Computed values

- bare TiN(100) surface, reaction [C4H10N]* + Mo(CO)6 → [C4H10N]Mo(CO)5* + CO at a full inhibitor layer of butylamine (bound by BuNH2 → C4H10N* + ½ H2; 5.6 per nm²), 10 Pa gas pressure, 1.78 nm² cell: transition-state theory on r2SCAN+rVV10 (remark: not checked against measurements; from a constrained structure, not a true saddle; with estimated vibrations) log10 of the reactive sticking coefficient at 250 °C -38.3
- model native oxide of Mo: a-MoO₃, 4.1 OH nm⁻², reaction O-[C6H11]* + Hf(NMe2)4 → O-Hf(NMe2)3* + [C6H11]NMe2 (Hf(NMe2)4 = tetrakis(dimethylamido)hafnium) at a full inhibitor layer of 3-hexyne (bound by hexyne + H* → C6H11*; 2.7 per nm²), 10 Pa gas pressure, 1.46 nm² cell: transition-state theory on optB88-vdW//r2SCAN+rVV10 (remark: not checked against measurements; a higher saddle may lie on the way; a structure isn't fully relaxed; from a constrained structure, not a true saddle; its electronic state is in doubt; one patch of a glass that a learned potential made; other bonds change too; the true top may be higher; with estimated vibrations) log10 of the reactive sticking coefficient at 250 °C 0.0